Calculated properties

## PbSnSTe (space group R3m, rhombohedral)
PBE results
orientationally averaged effective hole mass (harmonic average): 0.540 m_e